DFT results

compound, method, remark, result
the reaction C2H5* + O* → CH3CH* + OH* on Mo(110), harmonic transition-state theory on rev-vdW-DF2, this method missed its lab check on barriers, "log10 of the forward rate constant in s⁻¹ (200 °C, per site at unit coverages) 0.0; log10 of the forward rate constant in s⁻¹ (300 °C, per site at unit coverages) 2.3; log10 of the forward rate constant in s⁻¹ (400 °C, per site at unit coverages) 3.9; log10 of the backward rate constant in s⁻¹ (300 °C, per site at unit coverages) 8.7"
cyclo[C(C(CH2)(CH3))CH(O)CHC(CH2)CHCH](ads) → cyclo[C(C(CH2)2)CH(O)CHC(CH2)CHCH](ads) + H(ads) on Ru(0001), harmonic transition-state theory on RPBE//rev-vdW-DF2, -, "log10 of the forward rate constant in s⁻¹ (200 °C) 12.2; log10 of the forward rate constant in s⁻¹ (300 °C) 12.3; log10 of the forward rate constant in s⁻¹ (400 °C) 12.5; log10 of the backward rate constant in s⁻¹ (300 °C, per site at unit coverages) 7.0"